## diffusion of Mg along the Rh(111)–α-Al2O3(0001) coincidence boundary, Al2O3 being Al-terminated, near-coincidence 3:1 cell, rotated through 30°, Al2O3 layer under -2.2% and -2.2% in-plane strain
r²SCAN results
remark: this method missed its lab check; an idealized interface; the cell's two interfaces act on each other across the thin layer
migration barrier of the pair of substitutional Mg and a vacancy on Rh sites (along [-101]): 1.70 eV
migration barrier of the pair of substitutional Mg and a vacancy on Rh sites (along [1-21]): 1.70 eV
migration barrier of the Mg interstitial or interstitialcy (along [-101]): 1.38 eV
migration barrier of the Mg interstitial or interstitialcy (along [1-21]): 1.38 eV